Computed values

Calculations on the (100) surface of In<sub>2</sub>Te (Cmcm) (8.7 Å thin film) with r2SCAN+SOC yield an electronic density of states near the Fermi level (within about 0.2 eV) of 0.330 states/eV per atom.

With mBEEF, we obtain for CaPt<sub>2</sub>In (P6<sub>3</sub>/mmc) an electronic density of states near the Fermi level (within about 0.2 eV) of 0.393 states/eV per atom.